1. NH3-assisted hydrolysis of the Si–H bond in SiF3-H in aqueous solution, 3 further explicit waters, etchant at 1 mol/L, associative path: PBE0-D3(BJ)/SMD//B3LYP-D4 (remark: this method missed its lab check; no saddle was found, so a constrained structure stands in for it; in ωB97M-V/SMD it lies below a neighboring minimum, so is no barrier from that side) ΔG_TS1 vs. isolated reactants (Si–O bond making plus 2 H transfers, T = 25 °C) 32.0 kJ/mol
2. gallium nitride (GaN), O_{i}, charge -2, C3v symmetry, local vibrational mode: the highest of 3 found about its light atoms, degenerate: RPBE at r2SCAN's lattice ν_harm 852 1/cm
3. gallium arsenide (GaAs), (Si_{As} + Li_{i}) complex, charge 0, C3v symmetry, local vibrational mode: the 4th highest of 4, shared by the defect's Si and Li: r2SCAN meta-GGA ν_harm 346 1/cm, ω_harm (⁶Li substituted for ⁷Li at the defect Li) 359 1/cm, ω_harm (defect ²⁸Si → ³⁰Si) 343 1/cm
4. R-type WSi2N4 bilayer with AbBcBbA BcCaCcB stacking, at -4% biaxial strain, sites lettered from the bottom, anions in capitals: DFT-LDA (remark: not checked against measurements) Ev vs. top-surface vacuum level -5.820 eV, conduction band minimum relative to the top vacuum level -3.385 eV
5. amorphous ternary oxide containing gallium and zinc in a mole ratio of 1 to 1, O atom (bonded to 2 Ga and 1 Zn; 4.00 Å from the defect) at interstitial H (charge -1; as H on metal; nearest metals Zn at 1.6 Å, Zn at 1.7 Å, Ga at 3.2 Å, Ga at 3.2 Å and Ga at 3.5 Å): HSE06 on r2SCAN geometries (remark: such values missed their lab check; a learned potential made the glass; usually not the lowest form at this charge; includes a lasting rearrangement of the glass) ¹⁷O NMR quadrupolar coupling parameter C_Q 4.09 MHz
6. reaction Al(CH3CH(CH2)CH3)3* → Al(CH3CH(CH2)CH3)2* + CH3CH(CH2)CH3* on Al/Ni-terminated NiAl(110) precovered with 2.4 Me-amd per nm², 1.64 nm² cell, Me-amd: N,N'-dimethylacetamidinate: rev-vdW-DF2 (remark: this method missed its lab check on clean surfaces' barriers; the layer rearranges into a higher form than its reference, and a lower one may exist; it binds differently on the clean surface) change in transition-state energy from the clean surface, with both energies relative to the gas 1.17 eV
7. Zn-Ti co-doped wurtzite GaN with 16.7% Zn and 16.7% Ti on the cation sites, (0001) film at +2% biaxial strain, one quasi-random Ga32Zn8Ti8N48 cell, lowest unconstrained path found for polarization reversal in 48 formula units: r2SCAN+rVV10 volume per cation site at the transition state 23.96 Å3, c/a ratio at the saddle point 1.577, theoretical energy band gap (at the transition state) 1.27 eV
8. 4H-SiC (P63mc), Al on Si's site next to Be on Si's site, 4H polytype, charge -1, spin 1, on the hexagonal site of Si and the hexagonal site of Si, about C1 symmetry, nucleus: Be with 3 C at 1.78 to 1.90 Å, part of the defect, 2.19 Å from the atom with the most spin: DD-PBE0 on HSE06 geometries (remark: the ground state is unsure) isotropic hyperfine coupling constant for ⁹Be 2.97 MHz, axial component b of the beryllium-9 hyperfine tensor (A∥ = A_iso + 2b) 0.68 MHz, spin density integrated over the atom's Voronoi cell 0.109 electrons
9. CuBr(110), top Cu atom (originally bonded to 3 Br) carrying 1 acac (the surface has 1 Br fewer), 1.78 nm² cell: r2SCAN+rVV10 (remark: the whole slab distorted, so it may not be the real surface) atomic charge of Cu from Bader analysis 0.67 e, summed ligand Bader charge -0.76 e, distance the Cu atom is displaced outwards 0.19 Å, shortest copper–surface bond length 2.36 Å, residual coordination number of the Cu atom to the surface 2
10. amorphous SiO2 with 4.1 OH per nm², band of the antisymmetric C-H stretch of CH2 bonded to two C (2 modes per cell) at the reacting site after the step O-H* + SiMe3(NC4H8) → O-SiMe2(NC4H8)* + CH4, 1.5 nm² cell: r2SCAN+rVV10 (remark: not checked against measurements; one small patch, and a learned potential made the glass; the product may have lower forms) infrared intensity per cell for polarization perpendicular to the surface 15 km/mol
11. H2O2 cleavage of the Ga-N bond in Ga(NH2)2(NH3)-NHGa(NH2)2(NH3), a cluster model of GaN, in aqueous solution, with the O-O bond of H2O2 left intact, 3 further explicit waters, etchant at 1 mol/L, a path on which the metal first binds the new group: PBE0-D3(BJ)/SMD//B3LYP-D4 (remark: this method missed its lab check; the change with temperature is unreliable; the metal has fewer neighbors than in many solids, so may react far more easily than its film; the metal may hold too few waters; ωB97M-V's barriers on metals are below measured ones; forms with a further bridge, which can be much lower, were left out) log10 of the reaction rate per bond in 1/s from the Eyring equation at 80 °C with 1 M etchant 7.1
12. bare cubic TaN(100), distorted, surface Ta atom (bonded to H and 5 N; 0.5 Å below the adsorbate-free surface's top heavy atom) beside adsorbed atomic H, coverage 0.65 per nm²: r2SCAN ΔSCF on r2SCAN+rVV10 geometries (remark: its lab check passed, but had no case like this; the thin slab distorts; the surface is metastable, as it has a lower form; the slab is probably too thin, so it may be 0.4 eV off) Ta 4f7/2 CLS relative to the substrate component -0.29 eV, Ta 4f7/2 BE shift from the substrate line (initial-state part only) -0.43 eV, final-state term of ΔEB(Ta 4f7/2) relative to the substrate peak 0.14 eV